With harmonic transition-state theory on optB88-vdW//rev-vdW-DF2, we obtain for HCOOH(ad) → COOH(ad) + H(ad) on Cp/Ru(0001) (Cp precoverage 1.9 × 10¹⁴ cm⁻²) (1.59 nm² cell) (remark: the same calculation in rev-vdW-DF2 missed its lab check on clean surfaces' barriers; any barrier to entering the layer is left out) a log10 γ (reaction probability per gas-phase collision with the surface, no blocking by the layer, 300 °C) of -0.1.
Calculations on *MoO2I2 → *MoO2I + *I on Mo(321) predosed with hydrogen to 10.8 atoms nm⁻² (1.11 nm² cell) with harmonic transition-state theory on RPBE//rev-vdW-DF2 (remark: the layer rearranges into a higher form than its reference, and a lower one may exist; may be too fast, as any rise to the separated fragments isn't counted) yield a log10 γ (reaction probability per gas-phase collision with the surface, no blocking by the layer, 300 °C) of 0.0.
With harmonic transition-state theory on r2SCAN+rVV10//rev-vdW-DF2, we obtain for the reaction Rh(CH2CHCHCH2)(Cp)* → Rh(CH2CHCCH2)(Cp)* + H* on Rh(111) precovered with 10.2 O per nm² (1.57 nm² cell) (remark: the same calculation in rev-vdW-DF2 missed its lab check on clean surfaces' barriers; any barrier to entering the layer is left out; the slab's lower magnetic state isn't used; may be too fast, as any rise to the separated fragments isn't counted) a log10 γ (reaction probability per gas-phase collision with the surface, no blocking by the layer, 300 °C) of 0.0.
Calculations on the reaction Ir(acac)(CO)2* → Ir(CO)2* + acac* on Ir(211) precovered with 1.6 acac per nm² (1.82 nm² cell, acac: acetylacetonate) with harmonic transition-state theory on r2SCAN+rVV10//rev-vdW-DF2 (remark: the same calculation in rev-vdW-DF2 missed its lab check on clean surfaces' barriers; the layer has a lower arrangement that the search missed; the barrier may be too high, as the path starts above the reactants' lowest state; the layer rearranges into a higher form than its reference, and a lower one may exist; the search may have missed a lower arrangement of the layer; may be too fast, as any rise to the separated fragments isn't counted) yield a log10 γ (reaction probability per gas-phase collision with the surface, no blocking by the layer, 300 °C) of 0.0.